First-principles data

## pair of neutral N and Ba atoms in vacuum, lowest state found, E_int/V_nn, with V_nn the nuclear repulsion energy
scalar-relativistic r2SCAN results
remark: not checked against measurements
screening function (1.8 Å apart): -0.000872

## pair of neutral Br and Mo atoms in vacuum, lowest state found, E_int/V_nn, with V_nn the nuclear repulsion energy
scalar-relativistic r2SCAN results
remark: not checked against measurements
screening function (0.7 Å apart): 0.0232
screening function (0.8 Å apart): 0.0165
screening function (0.9 Å apart): 0.0120
screening function (1 Å apart): 0.00862
screening function (1.1 Å apart): 0.00616
screening function (1.2 Å apart): 0.00439

## pair of neutral Si and Ru atoms in vacuum, lowest state found, E_int/V_nn, with V_nn the nuclear repulsion energy
scalar-relativistic r2SCAN results
remark: not checked against measurements
screening function (0.2 Å apart): 0.251
screening function (0.25 Å apart): 0.192
screening function (0.3 Å apart): 0.151
screening function (0.35 Å apart): 0.122
screening function (0.4 Å apart): 0.100
screening function (0.45 Å apart): 0.0806

## pair of neutral Ga and Bi atoms in vacuum, lowest state found, E_int/V_nn, with V_nn the nuclear repulsion energy
scalar-relativistic r2SCAN results
remark: not checked against measurements; lacks spin-orbit coupling, which matters here
screening function (1.8 Å apart): 0.000241
screening function (2 Å apart): 6.4e-05
screening function (2.2 Å apart): -3.73e-05
screening function (2.4 Å apart): -9e-05

## an isolated pair of neutral Mo and Sn atoms, lowest electronic state found, the interaction energy over the bare nuclei's repulsion
scalar-relativistic r2SCAN results
remark: not checked against measurements
screening function (0.8 Å apart): 0.0158
screening function (0.9 Å apart): 0.0110
screening function (1 Å apart): 0.00784
screening function (1.1 Å apart): 0.00571
screening function (1.2 Å apart): 0.00418
screening function (1.3 Å apart): 0.00305

## isolated neutral Mg–Mg atom pair, lowest state found, E_int/V_nn, with V_nn the nuclear repulsion energy
scalar-relativistic r2SCAN results
remark: not checked against measurements
screening function (0.1 Å apart): 0.519
screening function (0.125 Å apart): 0.456
screening function (0.15 Å apart): 0.405
screening function (0.2 Å apart): 0.323
screening function (0.25 Å apart): 0.256
screening function (0.3 Å apart): 0.204

## pair of neutral Be and Mo atoms in vacuum, lowest state found, E_int/V_nn, with V_nn the nuclear repulsion energy
scalar-relativistic r2SCAN results
remark: not checked against measurements
screening function (0.8 Å apart): 0.0277
screening function (0.9 Å apart): 0.0192
screening function (1 Å apart): 0.0133
screening function (1.1 Å apart): 0.00926
screening function (1.2 Å apart): 0.00667
screening function (1.3 Å apart): 0.00494

## pair of neutral Cl and As atoms in vacuum, lowest state found, E_int/V_nn, with V_nn the nuclear repulsion energy
scalar-relativistic r2SCAN results
remark: not checked against measurements
screening function (0.5 Å apart): 0.0684
screening function (0.6 Å apart): 0.0449
screening function (0.7 Å apart): 0.0307
screening function (0.8 Å apart): 0.0220
screening function (0.9 Å apart): 0.0162
screening function (1 Å apart): 0.0119

## pair of neutral Sb and Hg atoms in vacuum, lowest state found, E_int/V_nn, with V_nn the nuclear repulsion energy
scalar-relativistic r2SCAN results
remark: not checked against measurements
screening function (0.4 Å apart): 0.0599
screening function (0.45 Å apart): 0.0471
screening function (0.5 Å apart): 0.0379
screening function (0.6 Å apart): 0.0256
screening function (0.7 Å apart): 0.0173
screening function (0.8 Å apart): 0.0119

## pair of neutral Li and Y atoms in vacuum, lowest state found, E_int/V_nn, with V_nn the nuclear repulsion energy
scalar-relativistic r2SCAN results
remark: not checked against measurements
screening function (1.4 Å apart): 0.00560
screening function (1.5 Å apart): 0.00413
screening function (1.6 Å apart): 0.00306
screening function (1.8 Å apart): 0.00163
screening function (2 Å apart): 0.000670
screening function (2.2 Å apart): -2.45e-05

## an isolated pair of neutral Mn and Rh atoms, lowest electronic state found, the interaction energy over the bare nuclei's repulsion
scalar-relativistic r2SCAN results
remark: not checked against measurements
screening function (0.6 Å apart): 0.0369
screening function (0.7 Å apart): 0.0233
screening function (0.8 Å apart): 0.0150
screening function (0.9 Å apart): 0.00989
screening function (1 Å apart): 0.00657
screening function (1.1 Å apart): 0.00431

## isolated neutral Te–Te atom pair, lowest state found, E_int/V_nn, with V_nn the nuclear repulsion energy
scalar-relativistic r2SCAN results
remark: not checked against measurements
screening function (1.4 Å apart): 0.00224
screening function (1.5 Å apart): 0.00162
screening function (1.6 Å apart): 0.00114
screening function (1.8 Å apart): 0.000495
screening function (2 Å apart): 0.000119
screening function (2.2 Å apart): -8.32e-05

## pair of neutral Ge and Bi atoms in vacuum, lowest state found, E_int/V_nn, with V_nn the nuclear repulsion energy
scalar-relativistic r2SCAN results
remark: not checked against measurements; lacks spin-orbit coupling, which matters here
screening function (1.8 Å apart): 0.000204
screening function (2 Å apart): -5.91e-06
screening function (2.2 Å apart): -0.000104

## pair of neutral Lu and Pt atoms in vacuum, lowest state found, E_int/V_nn, with V_nn the nuclear repulsion energy
scalar-relativistic r2SCAN results
remark: not checked against measurements
screening function (0.45 Å apart): 0.0414
screening function (0.5 Å apart): 0.0324
screening function (0.6 Å apart): 0.0196
screening function (0.7 Å apart): 0.0124
screening function (0.8 Å apart): 0.00802
screening function (0.9 Å apart): 0.00524

## pair of neutral Os and Bi atoms in vacuum, lowest state found, E_int/V_nn, with V_nn the nuclear repulsion energy
scalar-relativistic r2SCAN results
remark: not checked against measurements; lacks spin-orbit coupling, which matters here
screening function (2 Å apart): 2.81e-05
screening function (2.2 Å apart): -3.93e-05
screening function (2.4 Å apart): -6.28e-05

## pair of neutral Co and Te atoms in vacuum, lowest state found, E_int/V_nn, with V_nn the nuclear repulsion energy
scalar-relativistic r2SCAN results
remark: not checked against measurements
screening function (0.7 Å apart): 0.0227
screening function (0.8 Å apart): 0.0159
screening function (0.9 Å apart): 0.0113

## pair of neutral F and Si atoms in vacuum, lowest state found, E_int/V_nn, with V_nn the nuclear repulsion energy
scalar-relativistic r2SCAN results
remark: not checked against measurements
screening function (1.4 Å apart): -0.00395

## an isolated pair of neutral Si and K atoms, lowest electronic state found, the interaction energy over the bare nuclei's repulsion
scalar-relativistic r2SCAN results
remark: not checked against measurements
screening function (1 Å apart): 0.0215
screening function (1.1 Å apart): 0.0156
screening function (1.2 Å apart): 0.0113
screening function (1.3 Å apart): 0.00814
screening function (1.4 Å apart): 0.00593
screening function (1.5 Å apart): 0.00436

## pair of neutral Ru and Cd atoms in vacuum, lowest state found, E_int/V_nn, with V_nn the nuclear repulsion energy
scalar-relativistic r2SCAN results
remark: not checked against measurements
screening function (0.8 Å apart): 0.0153
screening function (0.9 Å apart): 0.0104
screening function (1 Å apart): 0.00733
screening function (1.1 Å apart): 0.00525
screening function (1.2 Å apart): 0.00377
screening function (1.3 Å apart): 0.00269

## pair of neutral Ti and Ni atoms in vacuum, lowest state found, E_int/V_nn, with V_nn the nuclear repulsion energy
scalar-relativistic r2SCAN results
remark: not checked against measurements
screening function (0.5 Å apart): 0.0612
screening function (0.6 Å apart): 0.0372
screening function (0.7 Å apart): 0.0235

## pair of neutral Ca and Cd atoms in vacuum, lowest state found, E_int/V_nn, with V_nn the nuclear repulsion energy
scalar-relativistic r2SCAN results
remark: not checked against measurements
screening function (3.25 Å apart): -2.03e-05

## pair of neutral Sn and Os atoms in vacuum, lowest state found, E_int/V_nn, with V_nn the nuclear repulsion energy
scalar-relativistic r2SCAN results
remark: not checked against measurements
screening function (0.4 Å apart): 0.0608
screening function (0.45 Å apart): 0.0474
screening function (0.5 Å apart): 0.0377
screening function (0.6 Å apart): 0.0248
screening function (0.7 Å apart): 0.0166
screening function (0.8 Å apart): 0.0111

## an isolated pair of neutral In and Bi atoms, lowest electronic state found, the interaction energy over the bare nuclei's repulsion
scalar-relativistic r2SCAN results
remark: not checked against measurements; lacks spin-orbit coupling, which matters here
screening function (1.2 Å apart): 0.00300
screening function (1.3 Å apart): 0.00210
screening function (1.4 Å apart): 0.00147
screening function (1.5 Å apart): 0.00103
screening function (1.6 Å apart): 0.000713
screening function (1.8 Å apart): 0.000330

## pair of neutral Fe and Sn atoms in vacuum, lowest state found, E_int/V_nn, with V_nn the nuclear repulsion energy
scalar-relativistic r2SCAN results
remark: not checked against measurements
screening function (1.3 Å apart): 0.00291
screening function (1.4 Å apart): 0.00199
screening function (1.5 Å apart): 0.00133
screening function (1.6 Å apart): 0.000875
screening function (1.8 Å apart): 0.000279
screening function (2 Å apart): -4.85e-05